Simulation summary

| Crystal | Symmetry | Case | Method | Remark | Result |
|---|---|---|---|---|---|
| triclinic Sc$_9$NbGe$_6$ | P1, No. 1 | middle pair | HSE12s | doubtful: it includes the strain energy of another functional's geometry | E$_{int}$ of the pair (< 0 for attraction) 0.028 eV |
| wurtzite-stannite MgCu$_2$SiSe$_4$ | - | lead substituting for silicon, 1 in 4 | r2SCAN+SOC | doubtful: it includes the strain energy of another functional's geometry | substitution energy 1.2 eV |
| tetragonal LaYMg$_5$Cd | P4/mmm, No. 123 | - | r2SCAN | - | Θ$_D$ (elastic) 305.6 K |
| SbSeCl | - | N substituting for Se in a sheet, 1 in 10 | r2SCAN | doubtful | total magnetic moment per cell 0.500 μ_B; largest local spin magnetic moment μ$_{spin}$ 0.039 μ_B |
| cubic Ti$_2$C | Fd-3m, No. 227 | yttrium substituting for titanium, 12.5% Y | r2SCAN+rVV10 | - | DOS within ~0.4 eV of E$_F$ 0.569 states/eV per atom |
| monoclinic KAgInCl$_6$ | C2, No. 5 | - | r2SCAN | - | minimum atomic pair distance r$_{min}$ 2.451 Å |
| trigonal Ta$_2$NbV$_2$N$_5$ | P3m1, No. 156 | tungsten substituting for vanadium (site 1 of 2), 1 in 8 | TM | doubtful: it includes the strain energy of another functional's geometry | substitution energy 1.4 eV |
| triclinic Ba$_2$Ag$_2$Se$_3$ | P-1, No. 2 | neutral selenium vacancy defect (3-fold site), 28-atom cell | PBEsol | - | calculated largest E$_g$ near the Fermi energy 1.315 eV; calculated HOMO-LUMO energy gap ΔE$_{HL}$ 1.315 eV |